lanthanum cobalt iridium arsenide (La$_2$Co$_3$IrAs$_4$) (P-4m2)
functional: r²SCAN
DOS(E$_F$): 0.47 per eV per atom

intermetallic Ca$_3$ScMg$_4$ (P4/mmm)
functional: r²SCAN
DOS(E$_F$): 0.78 per eV per atom

intermetallic Ba$_4$NiZn$_3$ (Pmm2)
functional: r²SCAN
DOS(E$_F$): 0.81 per eV per atom

intermetallic NdPdCd$_2$ (Cmcm)
functional: r²SCAN
DOS(E$_F$): 0.40 per eV per atom